Relaxed structures from a DFT study of these cases:
- C on O's site with added H near the interface of amorphous HfO2 on amorphous InGa3Zn2O8
- C on O's site near the interface of amorphous HfO2 on amorphous InGa3Zn2O8

They can include metastable forms and reference structures, such as a clean host or a free molecule. Learned potentials proposed many of the starting structures, and made any amorphous part.

A periodic cell (CGa30HHf40In10O159Zn20, charge +2, net moment 1 μB), relaxed in r2SCAN:
261
Lattice="11 0 0 0 11 0 0 0 25.96" pbc="T T T"
O 6.283 8.399 0.006
Ga 0.857 4.848 0.207
O 0.612 1.327 0.384
Ga 1.798 9.363 0.561
O 4.508 5.739 0.739
O 4.269 10.987 0.668
O 0.492 8.086 0.85
O 3.434 8.457 0.916
Zn 4.759 1.886 0.99
O 10.265 5.843 0.962
In 9.721 2.434 1.09
O 7.695 9.958 1.327
Zn 7.274 0.846 1.718
O 1.818 5.516 1.692
O 7.167 5.861 1.718
Zn 7.072 7.97 1.781
In 9.782 9.803 1.834
O 1.037 10.373 1.959
Ga 1.392 1.294 2.129
O 6.213 2.617 2.145
Zn 5.697 4.57 2.076
Ga 4.484 9.771 2.097
O 3.146 2.022 2.182
Ga 0.497 6.786 2.285
O 0.584 3.034 2.381
O 9.014 7.782 2.355
O 9.334 0.856 2.472
Ga 8.888 5.622 2.526
In 3.457 6.762 2.455
O 8.908 3.731 2.563
Zn 2.606 3.835 2.695
O 5.221 8.075 2.855
O 5.761 0.052 2.981
O 1.705 7.862 3.171
O 4.22 4.881 3.373
O 3.346 10.164 3.505
Zn 7.547 2.874 3.611
O 10.581 5.81 3.577
Zn 4.053 1.016 3.697
Ga 1.507 9.67 3.741
Ga 0.129 4.069 3.871
O 10.282 9.639 4.018
O 1.158 0.764 4.081
O 8.169 6.047 4.296
In 10.067 0.793 4.498
In 9.039 7.946 4.51
Ga 6.731 10.64 4.464
O 1.863 4.242 4.584
Ga 5.435 7.871 4.7
O 7.079 8.88 4.727
O 8.001 0.97 4.928
O 3.458 6.878 4.864
O 10.201 2.969 5.029
O 6.624 3.538 5.12
Ga 3.437 5.03 5.143
O 3.687 1.995 5.255
Ga 7.208 5.186 5.545
O 1.592 9.315 5.606
O 5.875 6.42 5.707
O 5.843 0.241 5.972
In 1.891 1.319 5.995
Zn 5.055 2.929 6.15
Ga 2.722 8.005 6.088
O 4.534 8.681 6.332
O 9.671 7.91 6.513
O 10.799 0.346 6.577
Zn 10.968 9.328 6.649
Ga 7.413 1.139 6.73
Ga 10.393 3.401 6.789
O 4.044 4.542 6.841
Ga 4.688 10.383 7.073
O 1.039 2.727 7.293
O 10.498 5.147 7.331
O 7.925 5.178 7.275
O 2.999 0.053 7.378
Zn 5.569 7.203 7.383
O 6.279 2.334 7.576
O 9.053 2.318 7.582
Ga 9.12 6.578 7.654
O 2.008 7.375 7.674
O 8.256 10.759 7.743
Zn 1.03 5.741 8.136
Ga 9.872 0.622 8.189
O 7.326 7.576 8.274
O 5.711 10.328 8.604
In 7.668 3.62 8.673
Ga 7.392 9.392 8.723
O 0.351 9.776 8.655
Ga 4.156 4.657 8.76
Ga 2.136 10.349 8.847
O 4.501 6.663 8.892
Zn 1.703 2.644 9.014
Zn 5.383 1.605 9.144
O 3.709 2.871 9.137
O 10.024 6.901 9.339
Ga 2.795 7.386 9.413
O 5.965 4.617 9.58
O 2.352 5.437 9.561
O 3.378 9.179 9.56
O 1.875 0.774 9.938
O 9.854 0.973 10.031
Ga 10.701 8.646 10.003
O 8.892 9.294 10.041
O 7.11 2.084 10.089
In 6.274 6.63 10.136
O 6.395 8.792 10.448
O 8.783 4.213 10.485
Ga 4.827 9.915 10.546
O 1.316 7.786 10.599
O 4.773 0.727 10.707
O 1.098 3.142 10.766
Ga 9.48 5.91 10.83
Ga 8.284 1.052 11.013
Zn 0.443 0.415 11.124
In 3.237 1.99 11.193
Ga 1.82 4.82 11.362
Zn 7.147 3.49 11.54
Ga 7.859 9.164 11.536
O 3.494 4.014 11.674
O 10.976 5.311 11.723
O 5.056 6.629 11.843
O 0.014 9.559 11.827
C 8.012 6.562 12.044
In 10.274 3.152 12.064
O 7.609 10.789 12.233
O 4.647 9.474 12.331
O 8.328 2.153 12.522
Ga 1.162 8.021 12.48
Ga 4.669 5.019 12.554
H 7.663 5.726 12.657
O 7.772 7.738 12.701
O 10.961 1.271 12.8
O 2.124 6.289 12.819
O 2.778 0.906 12.899
O 6.179 4.089 13.001
Zn 5.563 8.012 13.092
O 1.266 3.66 13.386
O 10.659 7.396 13.455
Zn 10.388 10.432 13.455
Zn 3.499 10.226 13.584
O 9.697 4.202 13.843
Hf 0.298 5.456 13.902
O 2.175 8.625 13.983
Hf 7.383 0.891 14.149
Hf 1.556 1.87 14.142
O 4.283 5.245 14.393
Hf 3.186 6.932 14.72
O 8.909 10.696 14.686
O 5.702 2.037 14.781
Zn 9.511 7.685 14.941
O 5 7.922 14.895
O 0.536 10.801 15.037
Hf 5.717 4.029 15.103
O 6.139 10.616 15.256
O 8.445 2.141 15.377
O 1.694 5.683 15.392
O 3.011 2.395 15.522
O 3.305 10.559 15.484
O 7.322 5.059 15.613
O 10.135 5.906 15.669
O 0.369 2.187 15.78
Hf 9.132 4.087 15.849
O 8.037 8.081 16.019
Hf 9.925 0.841 16.122
Hf 4.583 0.955 16.173
Hf 1.609 9.491 16.151
Hf 6.166 8.877 16.425
O 2.739 7.722 16.581
O 10.96 8.116 16.609
O 5.381 3.966 17.074
O 10.974 4.114 17.092
Hf 0.711 6.199 17.131
Hf 1.817 2.984 17.178
O 5.505 7.191 17.526
O 10.083 10.386 17.512
O 5.957 1.21 17.632
O 8.43 4.267 17.741
Hf 6.827 5.592 17.849
Hf 9.098 8.523 17.804
O 4.884 9.743 17.835
O 9.518 1.842 17.888
O 3.493 1.87 17.913
O 2.104 10.159 17.875
O 2.195 4.832 18.023
O 7.434 9.654 17.954
Hf 3.697 8.075 18.445
O 1.031 1.788 18.586
O 8.229 6.851 18.644
Hf 5.264 2.834 18.842
Hf 10.057 3.65 18.932
O 10.746 5.771 18.919
O 1.656 7.507 18.945
Hf 10.09 0.44 19.269
Hf 6.419 10.97 19.264
Hf 2.671 0.509 19.355
O 6.08 4.749 19.468
O 10.148 8.437 19.543
O 3.85 6.462 19.684
O 6.918 2.086 19.816
Hf 1.79 5.622 19.947
O 4.629 0.935 20.005
O 3.256 9.419 20.069
O 8.377 10.806 20.117
O 0.782 10.78 20.19
O 0.731 3.912 20.331
O 8.845 4.536 20.276
O 9.857 2.093 20.478
O 4.169 3.447 20.454
Hf 9.467 6.5 20.47
Hf 0.975 8.771 20.524
O 6.139 9.758 20.943
O 2.353 1.617 21.144
Hf 4.741 5.325 21.22
Hf 7.607 3.261 21.308
O 0.42 6.793 21.265
O 8.048 7.689 21.304
Hf 0.551 2.308 21.563
O 2.662 5.598 21.763
Hf 8.112 9.631 21.82
Hf 4.367 9.048 21.879
O 10.276 9.464 21.936
Hf 4.197 2.021 22.036
O 6.641 4.905 22.011
O 5.295 7.188 22.027
O 2.287 8.439 22.144
O 6.217 2.146 22.511
O 9.153 5.736 22.474
O 4.209 10.966 22.524
O 4.239 3.983 22.922
O 8.697 2.829 22.952
Hf 7.242 6.684 22.958
O 0.473 3.495 23.146
Hf 1.629 6.765 23.101
O 0.425 0.943 23.238
O 7.212 8.709 23.494
O 8.673 10.768 23.489
Hf 10.665 10.155 23.751
Hf 9.643 4.397 23.897
O 3.163 1.722 24.027
O 0.332 8.206 23.976
O 4.274 8.925 24.016
Hf 7.094 2.203 24.418
O 3.098 6.364 24.417
O 0.312 5.795 24.53
O 5.793 5.97 24.474
Hf 3.914 10.862 24.565
O 6.059 0.313 24.689
Hf 1.261 2.185 24.682
O 8.48 6.556 24.738
Hf 4.134 4.485 24.814
O 1.909 10.296 24.958
O 8.024 3.923 25.085
Hf 7.495 9.968 25.157
O 5.415 3.003 25.415
Hf 10.185 7.361 25.404
Hf 4.633 7.462 25.363
O 10.665 3.5 25.536
O 2.324 3.822 25.498
O 9.594 9.415 25.504
Zn 7.192 5.482 25.819
O 8.197 1.269 25.888

A periodic cell (CGa30HHf40In10O159Zn20, charge +3), relaxed in r2SCAN:
261
Lattice="11 0 0 0 11 0 0 0 25.96" pbc="T T T"
O 6.294 8.409 0.01
Ga 0.844 4.942 0.159
O 0.59 1.451 0.478
Ga 1.798 9.408 0.549
O 4.353 10.961 0.642
O 4.508 5.756 0.76
O 0.506 8.116 0.835
Zn 4.824 1.864 0.933
O 3.42 8.473 0.911
In 9.678 2.446 1.043
O 10.257 5.89 0.951
O 7.707 9.958 1.354
O 1.814 5.62 1.633
O 7.188 5.861 1.726
Zn 7.29 0.847 1.762
Zn 7.107 7.968 1.783
In 9.78 9.818 1.875
O 1.006 10.397 1.942
Zn 5.686 4.58 2.024
O 3.183 1.975 2.076
Ga 4.514 9.771 2.087
Ga 1.399 1.331 2.185
O 6.2 2.636 2.157
Zn 2.66 3.858 2.234
Ga 0.467 6.836 2.281
In 3.449 6.81 2.44
O 9.06 7.781 2.379
O 9.343 0.887 2.494
O 8.924 3.716 2.518
Ga 8.926 5.596 2.522
O 0.819 3.156 2.611
O 5.264 8.084 2.821
O 5.784 0.054 2.99
O 1.678 7.874 3.221
O 4.081 4.754 3.296
O 3.336 10.186 3.454
Zn 4.078 1.041 3.633
Zn 7.545 2.952 3.584
O 10.613 5.812 3.583
Ga 1.487 9.697 3.71
O 1.136 0.744 4.065
Ga 0.301 4.165 4.078
O 10.289 9.626 4.06
O 8.203 6.005 4.298
In 10.057 0.816 4.525
Ga 6.746 10.574 4.455
In 9.094 7.887 4.551
O 3.61 6.875 4.717
Ga 5.508 7.795 4.662
O 7.128 8.819 4.711
O 8.017 0.865 4.991
O 10.264 2.996 5.092
Ga 3.536 4.993 5.074
O 3.624 2.027 5.169
O 6.704 3.515 5.167
O 1.705 4.715 5.247
Ga 7.305 5.168 5.61
O 1.649 9.385 5.588
O 5.924 6.352 5.71
Ga 2.763 8 5.899
O 5.819 0.15 5.955
In 1.924 1.142 5.971
Zn 5.099 2.791 6.069
O 4.559 8.622 6.282
O 10.778 0.264 6.576
O 9.756 7.759 6.571
Zn 10.995 9.241 6.617
Ga 7.406 0.951 6.768
O 4.127 4.433 6.75
Ga 10.42 3.283 6.895
Zn 1.479 5.313 7.134
Ga 4.713 10.273 7.093
O 1.105 2.576 7.277
O 8.057 5.153 7.334
O 2.01 7.226 7.391
Zn 5.544 7.18 7.359
O 3.038 10.993 7.392
O 6.253 2.17 7.546
O 10.642 4.976 7.579
O 9.058 2.239 7.652
Ga 9.415 6.405 7.785
O 8.264 10.639 7.833
Ga 9.888 0.521 8.208
O 7.198 7.548 8.385
In 7.534 3.52 8.551
Ga 4.166 4.48 8.642
O 0.359 9.706 8.641
O 5.714 10.29 8.637
O 4.409 6.532 8.8
Ga 2.179 10.153 8.808
Zn 1.893 2.187 8.905
Ga 7.373 9.326 8.909
O 3.814 2.658 9.13
O 2.326 5.163 9.1
Zn 5.435 1.337 9.165
Ga 2.665 7.188 9.167
O 5.923 4.547 9.413
O 3.437 8.967 9.4
O 9.91 7.001 9.558
O 2.108 0.495 10.009
O 9.949 0.88 10.04
O 7.203 1.972 10.03
In 6.124 6.586 10.03
Ga 10.692 8.702 10.064
O 8.838 9.354 10.264
O 1.364 7.63 10.499
O 1.115 2.718 10.644
O 6.356 8.729 10.601
Ga 4.71 9.741 10.636
Ga 1.74 4.454 10.702
O 4.903 0.561 10.859
O 8.069 4.484 10.894
Ga 8.372 0.899 11.008
Zn 0.581 0.389 11.122
In 3.37 1.9 11.246
Ga 9.993 6.319 11.298
O 3.356 4.027 11.475
O 0.196 4.947 11.519
Zn 6.758 3.039 11.586
C 8.351 5.351 11.753
Ga 7.807 9.034 11.793
O 0.189 9.505 11.824
O 5.335 6.412 11.891
In 10.438 2.953 12.205
O 4.269 9.074 12.302
O 7.551 10.78 12.284
O 8.41 2.125 12.435
Ga 1.387 7.975 12.398
Ga 4.385 5.021 12.561
H 7.724 5.378 12.652
O 0.049 1.088 12.847
O 10.711 7.109 12.836
O 5.738 3.758 12.9
O 2.358 6.354 12.941
O 2.908 0.863 12.95
O 7.672 7.836 13.119
Zn 5.652 7.89 13.121
O 1.306 3.468 13.458
Zn 10.432 10.301 13.495
O 9.79 4.279 13.677
Zn 3.526 10.117 13.65
Hf 0.567 5.365 13.792
O 2 8.598 14.133
Hf 7.39 0.835 14.165
Hf 1.637 1.667 14.256
O 4.37 5.308 14.43
Zn 8.562 6.929 14.649
O 8.942 10.692 14.718
Hf 3.229 6.981 14.805
O 5.756 2.026 14.869
O 4.98 8.013 14.926
Hf 5.826 4.047 15.014
O 7.51 5.087 15.106
O 0.548 10.868 15.096
O 6.131 10.61 15.249
O 8.48 2.184 15.303
O 1.772 5.614 15.415
O 10.218 5.987 15.414
O 3.249 10.611 15.486
O 3.023 2.394 15.568
Hf 9.269 4.083 15.729
O 0.308 2.29 15.754
Hf 9.924 0.897 16.128
Hf 4.593 0.968 16.205
O 7.9 7.84 16.212
Hf 1.534 9.495 16.219
Hf 6.158 8.916 16.474
O 2.673 7.736 16.652
O 10.96 8.151 16.714
O 5.575 4.11 17.013
O 10.977 4.222 17.052
Hf 0.7 6.264 17.063
Hf 1.823 3.079 17.167
O 8.44 4.48 17.524
O 10.14 10.458 17.531
O 5.977 1.3 17.639
O 5.432 7.287 17.589
Hf 9.136 8.566 17.769
O 4.9 9.864 17.849
O 9.485 1.941 17.877
O 3.521 1.99 17.938
Hf 6.826 5.762 17.909
O 7.489 9.779 17.888
O 2.163 10.193 17.91
O 2.189 4.906 18.047
O 1.036 1.866 18.543
Hf 3.651 8.197 18.493
Hf 5.297 2.949 18.801
O 8.209 6.976 18.752
Hf 10.024 3.761 18.885
O 10.733 5.874 18.875
O 1.643 7.626 19.017
Hf 6.421 0.046 19.25
Hf 10.065 0.533 19.275
Hf 2.675 0.602 19.357
O 6.039 4.902 19.457
O 10.121 8.526 19.561
O 3.817 6.574 19.722
O 6.923 2.205 19.804
Hf 1.764 5.725 19.936
O 4.643 1.012 20.013
O 3.269 9.536 20.108
O 8.36 10.896 20.135
O 8.76 4.628 20.153
O 0.764 10.887 20.19
O 0.666 4.009 20.314
O 4.209 3.515 20.437
O 9.836 2.203 20.469
Hf 9.458 6.575 20.459
Hf 0.934 8.869 20.551
O 6.139 9.809 20.934
O 2.346 1.722 21.141
Hf 4.72 5.396 21.215
Hf 7.642 3.33 21.316
O 0.397 6.873 21.284
O 8.071 7.751 21.357
Hf 0.541 2.408 21.565
O 2.634 5.637 21.758
Hf 8.089 9.699 21.831
Hf 4.367 9.111 21.884
O 10.263 9.55 21.947
Hf 4.217 2.082 22.004
O 6.626 4.954 21.998
O 5.296 7.242 22.054
O 2.288 8.501 22.148
O 9.128 5.701 22.419
O 4.209 0.029 22.525
O 6.238 2.205 22.497
O 4.23 4.031 22.907
O 8.721 2.864 22.962
Hf 7.236 6.72 22.95
Hf 1.636 6.829 23.088
O 0.506 3.556 23.176
O 0.406 1.017 23.261
O 7.21 8.754 23.514
O 8.648 10.838 23.504
Hf 10.64 10.227 23.758
Hf 9.638 4.454 23.907
O 3.168 1.795 24.049
O 0.336 8.282 23.985
O 4.254 8.976 24.032
Hf 7.117 2.218 24.395
O 3.102 6.386 24.417
O 0.305 5.863 24.507
O 5.794 5.987 24.492
Hf 3.92 10.924 24.559
O 6.062 0.359 24.661
Hf 1.268 2.222 24.71
O 8.508 6.539 24.7
Hf 4.144 4.51 24.796
O 1.898 10.417 24.991
O 8.049 3.923 25.116
Hf 7.481 10.003 25.175
O 5.441 3.04 25.398
Hf 10.178 7.428 25.394
Hf 4.633 7.499 25.353
O 10.678 3.557 25.548
O 9.575 9.455 25.503
O 2.343 3.86 25.584
Zn 7.21 5.499 25.818
O 8.178 1.266 25.908

A periodic cell (CGa30HHf40In10O159Zn20, charge +3), relaxed in r2SCAN:
261
Lattice="11 0 0 0 11 0 0 0 25.96" pbc="T T T"
Ga 0.876 4.84 0.206
O 0.634 1.332 0.391
Ga 1.81 9.374 0.564
O 4.528 5.736 0.74
O 4.293 10.998 0.669
O 0.477 8.121 0.873
O 3.447 8.463 0.906
Zn 4.783 1.895 0.999
O 10.287 5.849 0.962
In 9.738 2.447 1.093
O 7.717 9.958 1.314
Zn 7.298 0.845 1.717
O 1.834 5.532 1.684
O 7.191 5.865 1.72
Zn 7.093 7.978 1.771
In 9.801 9.798 1.831
O 1.062 10.389 1.97
Ga 1.412 1.309 2.13
Zn 5.705 4.586 2.065
Ga 4.506 9.785 2.093
O 3.166 2.038 2.189
O 6.227 2.641 2.16
Ga 0.513 6.8 2.285
O 0.606 3.054 2.377
In 3.471 6.782 2.429
O 9.019 7.786 2.382
O 9.357 0.859 2.463
Ga 8.903 5.647 2.543
O 8.945 3.749 2.588
Zn 2.617 3.852 2.697
O 5.246 8.089 2.835
O 5.785 0.066 2.985
O 1.723 7.875 3.175
O 4.226 4.911 3.377
O 3.372 10.17 3.51
Zn 7.554 2.905 3.615
O 10.597 5.835 3.582
Zn 4.067 1.025 3.698
Ga 1.53 9.688 3.737
Ga 0.126 4.087 3.857
O 10.278 9.661 4.035
O 1.165 0.792 4.087
O 8.201 6.064 4.335
In 10.072 0.816 4.488
In 9.047 7.972 4.537
Ga 6.743 10.662 4.478
O 1.859 4.282 4.59
Ga 5.445 7.882 4.675
O 7.079 8.9 4.75
O 7.997 1.03 4.894
O 3.492 6.943 4.861
O 10.225 2.999 5.047
Ga 3.428 5.091 5.123
O 6.679 3.559 5.175
O 3.693 2.01 5.253
Ga 7.242 5.223 5.593
O 1.595 9.367 5.605
O 5.869 6.423 5.694
O 5.86 0.288 5.985
In 1.882 1.381 5.991
Zn 5.03 3.006 6.116
Ga 2.738 8.069 6.074
O 4.544 8.755 6.335
O 10.786 0.407 6.592
O 9.678 7.951 6.556
Ga 7.393 1.287 6.676
Zn 10.975 9.383 6.657
Ga 10.389 3.467 6.798
O 3.964 4.572 6.838
Ga 4.693 10.452 7.076
O 1.046 2.798 7.31
O 7.935 5.261 7.349
Zn 5.549 7.284 7.325
O 3.005 0.102 7.382
O 10.532 5.197 7.403
O 6.23 2.421 7.567
O 9.015 2.44 7.587
O 2.026 7.396 7.646
Ga 9.184 6.614 7.709
O 8.202 10.887 7.691
Zn 1.212 5.659 7.977
Ga 9.818 0.739 8.155
O 7.252 7.716 8.263
O 0.443 9.753 8.626
In 7.568 3.677 8.713
Ga 4.121 4.649 8.745
Ga 7.395 9.532 8.728
O 5.65 10.5 8.704
O 4.444 6.733 8.813
Ga 2.192 10.338 8.847
Zn 1.714 2.586 9.019
Zn 5.341 1.586 9.101
O 3.73 2.833 9.147
Ga 2.784 7.436 9.398
O 5.89 4.703 9.541
O 2.394 5.409 9.532
O 9.87 7.014 9.464
O 3.439 9.229 9.655
O 8.93 9.571 9.92
O 1.969 0.742 9.966
O 9.979 1.111 9.979
O 7.205 1.984 9.99
In 6.178 6.755 9.987
Ga 10.706 8.703 9.96
O 6.462 8.852 10.495
O 8.565 4.49 10.589
O 1.31 7.751 10.56
Ga 4.913 10.039 10.629
O 1.186 3.07 10.804
O 4.98 0.961 10.984
Ga 8.425 0.99 10.973
Zn 0.501 0.405 11.122
Ga 9.543 6.084 11.057
In 3.173 2.017 11.258
H 7.875 4.367 11.269
Ga 1.843 4.797 11.332
Ga 8.075 9.103 11.496
Zn 6.314 2.481 11.673
O 3.528 4.039 11.692
O 10.974 5.149 11.676
O 5.226 6.645 11.817
O 0.019 9.544 11.786
In 10.245 3.106 12.187
C 8.45 7.316 12.229
O 7.689 10.727 12.194
Ga 1.141 7.963 12.445
O 4.689 9.558 12.384
O 8.238 2.102 12.477
Ga 4.781 5.03 12.487
O 10.861 1.182 12.775
O 6.202 3.938 12.834
O 2.133 6.241 12.79
O 2.657 0.843 12.892
Zn 5.562 8.043 13.092
O 7.701 7.018 13.201
O 10.569 7.282 13.243
O 1.18 3.587 13.416
Zn 10.371 10.31 13.467
Zn 3.432 10.191 13.619
O 9.617 4.273 13.84
Hf 0.31 5.457 13.897
O 2.139 8.564 13.974
Hf 7.359 0.755 14.133
Hf 1.44 1.776 14.178
O 4.431 5.252 14.344
O 5.633 1.972 14.671
Hf 3.217 6.891 14.715
O 8.89 10.576 14.685
Zn 8.566 6.563 14.933
O 5 7.919 14.889
Hf 5.846 3.973 15.017
O 0.56 10.843 15.066
O 6.119 10.564 15.268
O 8.326 2.03 15.372
O 1.734 5.638 15.375
O 2.861 2.289 15.546
O 7.45 5.01 15.526
O 3.314 10.497 15.524
O 0.001 2.293 15.584
O 10.192 5.79 15.69
Hf 9.367 3.803 15.894
Hf 9.855 0.729 16.106
Hf 4.585 0.935 16.14
O 7.959 7.896 16.105
Hf 1.573 9.44 16.208
Hf 6.173 8.83 16.473
O 2.755 7.677 16.577
O 0.039 8.043 16.693
O 5.471 3.88 16.968
Hf 0.783 6.181 17.145
Hf 1.886 2.981 17.236
O 0.086 4.048 17.156
O 5.504 7.123 17.515
O 10.219 10.319 17.495
O 5.964 1.154 17.594
O 8.513 4.238 17.665
Hf 9.181 8.45 17.732
Hf 6.893 5.569 17.817
O 9.521 1.8 17.852
O 3.543 1.86 17.918
O 4.969 9.667 17.943
O 7.545 9.682 17.862
O 2.183 10.066 17.906
O 2.298 4.809 18.045
O 1.062 1.688 18.505
Hf 3.714 8.035 18.467
O 8.273 6.812 18.642
Hf 5.319 2.799 18.809
O 10.787 5.73 18.918
Hf 10.085 3.616 18.959
O 1.689 7.464 18.964
Hf 10.127 0.392 19.244
Hf 6.458 10.918 19.234
Hf 2.722 0.458 19.359
O 6.117 4.72 19.397
O 10.167 8.402 19.528
O 3.878 6.438 19.705
O 6.962 2.055 19.783
O 4.675 0.904 19.991
Hf 1.819 5.588 19.968
O 3.28 9.393 20.092
O 8.415 10.77 20.098
O 0.811 10.756 20.191
O 0.78 3.847 20.297
O 8.86 4.509 20.258
O 4.239 3.418 20.44
O 9.907 2.05 20.452
Hf 9.489 6.484 20.461
Hf 0.991 8.742 20.533
O 6.172 9.732 20.927
O 2.39 1.594 21.117
Hf 4.766 5.299 21.221
Hf 7.621 3.228 21.302
O 0.443 6.759 21.27
O 8.072 7.666 21.298
Hf 0.584 2.255 21.567
O 2.686 5.56 21.775
Hf 8.137 9.609 21.807
Hf 4.399 9.029 21.884
O 10.309 9.43 21.932
Hf 4.233 1.998 22.023
O 6.667 4.885 21.979
O 5.317 7.163 22.032
O 2.311 8.411 22.146
O 6.249 2.124 22.499
O 9.171 5.712 22.466
O 4.244 10.951 22.521
O 8.73 2.803 22.931
O 4.274 3.96 22.916
Hf 7.262 6.668 22.953
O 0.505 3.469 23.13
Hf 1.653 6.746 23.107
O 0.455 0.921 23.236
O 7.216 8.697 23.475
O 8.698 10.748 23.474
Hf 10.689 10.134 23.747
Hf 9.678 4.371 23.873
O 3.188 1.712 24.015
O 0.374 8.195 23.991
O 4.287 8.916 24.018
Hf 7.117 2.196 24.418
O 3.124 6.346 24.418
O 0.329 5.781 24.525
O 5.816 5.953 24.473
Hf 3.941 10.857 24.564
O 6.087 0.305 24.687
Hf 1.29 2.171 24.685
O 8.494 6.581 24.731
Hf 4.159 4.471 24.805
O 1.929 10.307 24.963
O 8.045 3.932 25.05
Hf 7.516 9.948 25.14
O 5.442 2.994 25.416
Hf 10.206 7.35 25.401
Hf 4.656 7.451 25.357
O 10.686 3.494 25.53
O 2.346 3.812 25.497
O 9.609 9.407 25.49
Zn 7.231 5.485 25.819
O 8.217 1.29 25.895
O 6.304 8.389 25.955
